{"compound": "substoichiometric polar Pca2_1 ZrO2 with uncompensated oxygen vacancies occupying 3.12% of the O sublattice", "system": "biaxially strained (-2%) (111) film, Zr32O62 cell, single-domain reversal with O anions crossing the cation planes, through the Pbcm structure", "method": "r²SCAN+rVV10", "remark": "this method missed its lab check; real films switch at far lower fields", "intrinsic coercive field from max. dE/dP along the path, forward switching [MV/cm]": 10.9, "theoretical intrinsic coercivity from the steepest slope of the polarization-reversal path, backward [MV/cm]": 11.2}
{"compound": "polar orthorhombic (Pca21) Hf0.5Zr0.5O2 with Tb on 12.5% of the cation sites and compensating vacancies on 3.12% of the O sites", "system": "fully relaxed, one Hf14Zr14Tb4O62 SQS, uniform shift-across (SA) switching path through Pbcm, O passing through the cation planes", "method": "PBEsol", "remark": "the same calculation in r2SCAN+rVV10 missed its lab check; real films switch at far lower fields", "intrinsic coercive field from max. dE/dP along the path, forward switching [MV/cm]": 21.6, "theoretical intrinsic coercivity from the steepest slope of the polarization-reversal path, backward [MV/cm]": 28.3}